{"formula": "Ca2PI", "sg": "R-3m", "xc": "HSE", "magnetic moment [Bohr magnetons per atom]": 0.00}
{"formula": "rock-salt BaTe", "sg": "Fm-3m", "xc": "diffusion Monte Carlo on cohesion (with LDA's fixed nodes)", "cohesive energy E_coh from diffusion quantum Monte Carlo [eV per atom]": 4.28, "measured": "cohesive energy 707 kJ/mol, or 3.66 eV per atom (heats of formation)"}
{"formula": "cubic spinel zinc indate", "xc": "HSE", "calculated direct band gap [eV]": 2.99, "density [g/cm3]": 6.71, "energy relative to the most stable decomposition products [meV/atom]": 29}
{"formula": "tetragonal Ti2VPd", "sg": "P4/mmm", "case": "pair: Ti V", "xc": "a learned potential", "energy cost of the most favorable two-atom site exchange from a machine learning interatomic potential, in cells relaxed by that potential and not by DFT [eV]": 0.51, "MLIP energy of the most stable alternative ordering relative to the crystal (smallest cells, or any cell if clearly below the crystal, relaxed with the MLIP but not DFT) [meV/atom]": 149}
{"formula": "monoclinic Ga2AlAsSe3(010)", "sg": "Cm", "xc": "r2SCAN+rVV10", "surface energy γ [J/m²]": 0.63}
{"formula": "L12 Fe3Ga", "sg": "Pm-3m", "case": "(221) surface", "xc": "r²SCAN", "WF [eV]": 4.35}
{"formula": "monoclinic Mg2CdTe3", "sg": "Cc", "xc": "r2SCAN+rVV10", "cell volume per atom [A^3/atom]": 33.8}
{"formula": "β-MgMoO4", "sg": "C2/m", "xc": "HSE", "bulk modulus calculated with the HSE06 hybrid functional [GPa]": 90, "HSE06 shear modulus G [GPa]": 39, "Young's modulus E from the HSE06 hybrid functional [GPa]": 102}